DFT results

Compound & Symmetry & System & Theory & Remark & Isotropic part of the ²⁹Si hyperfine tensor [MHz] & ²⁹Si anisotropic hyperfine parameter b (with A∥ = a + 2b) [MHz] \\
\hline
diamond cubic Si & Fd-3m & Zn on Si's site, charge 0, spin 1, about C3v symmetry, nucleus: Si with 4 Si at 2.35 to 2.36 Å, 6.01 Å from the atom with the most spin, mean of 3 alike & HSE06 & the ground state is unsure; sensitive to the k-mesh; the isotropic part lacks core polarization & -3.78 & -1.72 \\